* orthorhombic WTi₃N₄ [Pmm2, No. 25]: GGA-PBEsol ΔE_f -1.42 eV atom⁻¹
* rhombohedral Cd₃HgTe₄ [R3m, No. 160], at 1 gigapascals: mTASK calculated band gap E_g 1.04 eV; vs experimental value: Cd0.75Hg0.25Te (alloy, F-43m): optical gap 1.15 eV (film, electrodeposited as x = 0.72, annealed at 300 C with Hg loss, optical absorption)
* orthorhombic Ba₂PtAu [Amm2, No. 38]: optB88-vdW electronic DOS in a window of about ±0.2 eV centered on the Fermi energy 0.514 states/eV per atom, average v_F 5.491 10⁵ m/s
* Cd3Hg3Se5Te [P3m1]: GGA-PBEsol ΔE_f -0.36 eV atom⁻¹